{"formula": "gaseous W(O)H2", "case": "name: dihydridooxotungsten", "xc": "ωB97M-V without VV10//ωB97X-D3(BJ)", "remark": "not checked against measurements", "α_iso (static, electronic) [Å^3]": 7.11}
{"formula": "gaseous BMe3(NH3)", "case": "name: amminetrimethylboron", "xc": "ωB97M-V without VV10//ωB97X-D3(BJ)", "remark": "not checked against measurements", "α_iso (static, electronic) [Å^3]": 10.3}
{"formula": "gaseous GeCl2(OH)", "case": "name: dichloro(hydroxo)germanium", "xc": "ωB97M-V without VV10//ωB97X-D3(BJ)", "remark": "not checked against measurements", "α_iso (static, electronic) [Å^3]": 9.72}
{"formula": "gaseous GeOCl2", "case": "name: dichlorooxogermanium", "xc": "ωB97M-V without VV10//ωB97X-D3(BJ)", "remark": "not checked against measurements", "α_iso (static, electronic) [Å^3]": 8.91}
{"formula": "gaseous Al(C5Me5)", "case": "name: (pentamethylcyclopentadienyl)aluminium", "xc": "ωB97M-V without VV10//ωB97X-D3(BJ)", "remark": "not checked against measurements", "α_iso (static, electronic) [Å^3]": 23.0}
{"formula": "gaseous SeEtCl", "case": "name: chloro(ethyl)selenium", "xc": "ωB97M-V without VV10//ωB97X-D3(BJ)", "remark": "not checked against measurements", "α_iso (static, electronic) [Å^3]": 10.3}
{"formula": "gaseous CrBr2", "case": "name: chromium dibromide", "xc": "ωB97M-V without VV10//ωB97X-D3(BJ)", "remark": "not checked against measurements", "α_iso (static, electronic) [Å^3]": 11.5}
{"formula": "gaseous F3NO", "case": "name: trifluoramine oxide", "xc": "ωB97M-V without VV10//ωB97X-D3(BJ)", "remark": "not checked against measurements", "α_iso (static, electronic) [Å^3]": 3.72}
{"formula": "gaseous HfCl2Br", "case": "name: bromodichlorohafnium", "xc": "ωB97M-V without VV10//ωB97X-D3(BJ)", "remark": "not checked against measurements", "α_iso (static, electronic) [Å^3]": 13.7}
{"formula": "gaseous TeCl", "case": "name: tellurium monochloride", "xc": "ωB97M-V without VV10//ωB97X-D3(BJ)", "remark": "not checked against measurements", "α_iso (static, electronic) [Å^3]": 7.99}
{"formula": "gaseous Hf(NH2)3", "case": "name: triamidohafnium", "xc": "ωB97M-V without VV10//ωB97X-D3(BJ)", "remark": "not checked against measurements", "α_iso (static, electronic) [Å^3]": 12.5}
{"formula": "gaseous WOCl2", "case": "name: dichlorooxotungsten", "xc": "ωB97M-V without VV10//ωB97X-D3(BJ)", "remark": "not checked against measurements; a ground state's spin is unsure", "α_iso (static, electronic) [Å^3]": 10.5}